Computed values

| compound | space group | functional | result |
|---|---|---|---|
| NaTlFeBr5 | No. 15 | HSE06 | calculated band gap 2.48 eV |
| Hf2Rh3Ir3 | No. 47 | r2SCAN | electrons per atom (filled shells, Hf 5d) 3.0; band centre from the Fermi level (filled shells, Hf 5d) -3.09 eV; electrons per atom (filled shells, Rh 4d) 8.2; band centre from the Fermi level (filled shells, Rh 4d) -2.70 eV; electrons per atom (filled shells, Ir 5d) 7.9; band centre from the Fermi level (filled shells, Ir 5d) -2.96 eV |
| calcium chromite | No. 59 | r2SCAN+U | mean Bader basin volume (Ca) 12.6 Å³; mean Bader basin volume (Cr) 7.6 Å³; mean Bader basin volume (O) 13.5 Å³ |
| MnFe | No. 51 | r2SCAN | mean interband ε2 from 800 to 2500 nm 47 |
| TiNiAl2 | No. 123 | r2SCAN | absorption of a small sphere in water (400 to 700 nm) 16 μm²/μm³; absorption of a small sphere in water (700 to 1350 nm) 5.5 μm²/μm³ |
| BaAgZrF7 | No. 62 | r2SCAN | nearest neighbours (Zr–F) 2.06 Å; nearest neighbours (Ag–F) 2.50 Å; nearest neighbours (Ba–F) 2.75 Å |
| ZrTi2H4 | No. 227 | r2SCAN | states at the Fermi level per eV per atom of its element (Zr 4d) 0.061; states at the Fermi level per eV per atom of its element (Ti 3d) 0.13; states at the Fermi level per eV per atom of its element (H 1s) 0.002 |
| CaGd2S2F4 | I4/mmm | r2SCAN shifted to the HSE06 gap | calculated onset above band gap 0.55 eV; onset of direct absorption at 10 per μm 3.68 eV; direct absorption at 589 nm 0.00 per μm; efficiency of an ideal solar cell 0.5 μm thick by direct absorption 2.5 % |
| Ca7Pd2Ag2 | Imm2 | r2SCAN | interband ε2 (3 eV) 4.2; interband ε2 (5 eV) 2.9 |
| BaSr2As6 | No. 65 | r2SCAN+rVV10 | mean Bader basin volume (Ba) 27.8 Å³; mean Bader basin volume (Sr) 19.9 Å³; mean Bader basin volume (As) 29.3 Å³ |
| IrSiS | No. 14 | r2SCAN | distance to the next valence band 0.00 eV |
| NaCaFe2Si4O12 | No. 1 | r2SCAN+U | energy above hull 1 meV/atom; density 3.61 g/cm³ |
| Cs3KAg2Sb2 | No. 6 | r2SCAN | r2SCAN gap without the coupling 1.36 eV |
| SrTiIr2Al | No. 119 | r2SCAN | wavelength (dip in reflectance) 540 nm; reflectance (dip in reflectance) 44 % |
| C13H9ClO2 | P-1 | r2SCAN+rVV10 | volume 10.1 Å³/atom |
| CuOsF7 | No. 74 | r2SCAN shifted to the HSE06 gap | refractive index at long wavelengths 1.62; electronic permittivity 2.61; refractive index at 589 nm 1.66; birefringence at long wavelengths 0.009; birefringence at 589 nm 0.023; Abbe number 18 |